Calculated properties

| compound | system | method | remark | initial-state O 1s binding energy relative to the average for oxygen in the defect-free film [eV] | O 1s binding energy shift in the initial-state approximation, relative to the same atom without the defect [eV] |
|---|---|---|---|---|---|
| amorphous gallium-zinc oxide (2:1 Ga:Zn) | O atom (of a hydroxyl; neighbours Ga at 1.93 Å (which has 4 O), Ga at 2.15 Å (6 O); H at 0.966 Å; 0.97 Å from the defect) at interstitial H (charge -1; as a hydroxyl; nearest metals Ga at 2.5 Å, Ga at 2.7 Å, Ga at 3.1 Å, Ga at 3.3 Å and Ga at 3.3 Å) | r²SCAN | not checked against measurements; a learned potential made the glass; metals trap two of the electrons; includes a lasting rearrangement of the glass; without the cell's charged background, about 0.2 eV higher per unit of positive charge; with the core hole its sign may differ | 0.23 | -0.70 |
| amorphous phase of In-Ga-Zn-O with 3:1:1 cation stoichiometry | O atom (bonded to 1 In, 1 Ga and 2 Zn; 2.49 Å from the defect) at an O vacancy holding one H (charge +1; as H on metal; the missing O was bonded to 3 In; nearest metals In at 2.0 Å, In at 2.1 Å, In at 2.3 Å, Zn at 2.8 Å and Ga at 3.3 Å) | r²SCAN | not checked against measurements; a learned potential made the glass; includes a lasting rearrangement of the glass; without the cell's charged background, about 0.2 eV higher per unit of positive charge; with the core hole its sign may differ | 0.04 | -0.09 |